DFT results

Within ωB97X-D3(BJ), the gas-phase addition Mo((CH3)3CN)2Cl2 + SiH2Cl2 → Mo(SiH2ClNC(CH3)3)((CH3)3CN)Cl3 is found to have a ΔS_rxn at 298 K and 1 bar of -198.7 J/(mol K) and a ΔZPVE from reactants to products of 7.9 kJ/mol.
Within HISS, interstitial H near the interface of HfO2/SiO2 on Si(001) (model 2) (0.6 Å into the Si from interface 4, the lower (001) face of Si against SiO2, bonded to 1 O at charge +1, bonded to 1 Hf + 1 Si at charge -1) (remark: one site in one model; its depth differs with its charge; the same calculation in HSE06 missed its lab check) is found to have a thermodynamic transition level ε(+1/-1) relative to the Si valence band maximum of 1.25 eV.
Within rev-vdW-DF2, the reaction Cu(dmap)2* → Cu(CH3N(CH3)CH2C(CH3)O)(dmap)* + H* on Al/Cu-terminated η2-CuAl(001) (axes b < c < a) (dmap: 1-dimethylamino-2-propoxide) (remark: this method puts whole depositions too far uphill) is found to have a ΔrE for separately adsorbed species of 0.67 eV.
A native O interstitial in hexagonal lanthanum sesquioxide (spin-polarized, total moment 1 μB at charge state -1 and 0 μB at charge state -2) was studied in DD-r²SCAN (remark: one charge is never the lowest (negative U); such values missed their lab check), where its PL band width W(0 K) for electron capture by the -1 state equals 0.51 eV.
a Pca2_1 Hf0.5Zr0.5O2(001) ferroelectric capacitor with RuAl(110) top and bottom electrodes in short circuit (8 cation planes thick, ordered alloy, CsCl-type RuAl strained to fit the film, abrupt single-domain model, polarization counted from cubic fluorite, with 1/2 O added for each outermost cation at its top interface, polarized away from the top interface, planes counted from the interface that the polarization points away from) was studied in r²SCAN+rVV10 (remark: not checked against measurements), where its avg. cation Bader charge, cation plane no. 1 equals 2.59 e, its avg. cation Bader charge, cation plane no. 2 equals 2.67 e, its avg. cation Bader charge, cation plane no. 3 equals 2.67 e, its avg. cation Bader charge, cation plane no. 4 equals 2.67 e, its avg. cation Bader charge, cation plane no. 5 equals 2.67 e and its avg. cation Bader charge, cation plane no. 6 equals 2.67 e.
Within RPBE//rev-vdW-DF2, MoO2(acac)2 adsorbed on Mo(321) precovered with 1.2 acac per nm² (1.67 nm² cell, acac: acetylacetonate) (remark: the same calculation in rev-vdW-DF2 missed its lab check on clean surfaces) is found to have a ΔE_ads (negative for stable adsorption) of -2.24 eV.
the reaction Rh(EtCp)(cod)* → Rh(EtCp)* + cod* on Rh(211) precovered with 1.1 (EtCp) per nm² (1.78 nm² cell, cod: 1,5-cyclooctadiene) was studied in harmonic transition-state theory on optB88-vdW//rev-vdW-DF2 (remark: the same calculation in rev-vdW-DF2 missed its lab check on clean surfaces' barriers; an adsorbate's ring lies on the surface, and has nearly left its metal; DFT didn't follow the whole path; may be too fast, as any rise to the separated fragments isn't counted), where its log10 of the rate constant of the forward reaction in s⁻¹ at 200 °C equals 9.1, its log10 of the rate constant of the forward reaction in s⁻¹ at 300 °C equals 9.5 and its log10 of the rate constant of the forward reaction in s⁻¹ at 400 °C equals 9.9.
Within HSE06, Ca substituting for Ga in beta-gallium sesquioxide in C2/m (6-coordinate Ga site, mean Ga–O bond length 2.00 Å, spin-only moments 1 μB (charge 0) and 0 μB (charge -1)) (remark: the host also self-traps holes; such energies were too low in their lab check) is found to have a vertical optical ionization energy, hole to the valence band, initial charge state 0 of 2.08 eV.